In4Al2B2Sb3As5 (C2)
functional: SCAN
remark: doubtful: it includes the strain energy of another functional's geometry
energy difference ΔE with respect to the Amm2 ordered configuration: -3.468 meV/atom